First-principles data

Task: estimate the rSCAN result for rhombohedral B2NP(11-20) surface (R3m) (film 8.6 angstroms in thickness).
Answer: electron affinity 4.5 eV

Q: What does r2SCAN+D4 give for a Cd_{Au} center in cubic AuRb (Pm-3m) (site fraction 1/16) (remark: doubtful)?
A: The substitution energy is 0.6 eV.

Task: estimate the DFT-LDA result for monoclinic Hf2WNbO8 (Pm).
Answer: density of states within about 0.4 eV of the Fermi energy 0.365 states/eV per atom

In experiments on the (110) surface of GaP (F-43m), the surface energy is 1.5 J/m² (single crystal, (110) face, indentation bend fracture).
Task: estimate the DFT (PBEsol) result for the (110) surface of zinc-blende GaP (F-43m) (11.5 Å film).
Answer: surface formation energy 0.9 J/m^2

Task: estimate the DFT (PBEsol) result for BaSrBi5Sb (P4/mmm) (remark: doubtful: the cell and its end members may not have kept one structure).
Answer: energy relative to the composition-weighted average of BaSrBi6 and BaSrSb6 in their P4/mmm forms -3.255 meV atom⁻¹

Q: What does Stillinger-Weber (force field) give for monoclinic Zn2HgCdS4 (Cm)?
A: The bulk modulus is 83 GPa.

Q: What does DFT (PBEsol) give for monoclinic W2VSi6 (C2/m)?
A: The density of states within about 0.2 eV of the Fermi energy is 0.317 states/eV per atom, the VRH shear modulus G is 173.5 GPa, the VRH Young's modulus is 411.0 GPa, the polycrystalline Poisson's ratio ν (Hill average) is 0.184, the longitudinal wave speed c_L in a polycrystal is 7.360 km/s and the S-wave velocity of the polycrystalline material is 4.580 km/s.

Task: estimate the DFT (PBEsol) result for monoclinic WHfO5 (Pm).
Answer: unit-cell edge length a 3.880 angstrom, lattice parameter b 3.783 angstrom, unit-cell edge length c 6.550 angstrom, ρ 7.727 g/cm3, mean distance to the closest neighbouring atom 1.889 angstrom and average distance d_avg from W to the 6 nearest atoms 1.917 angstrom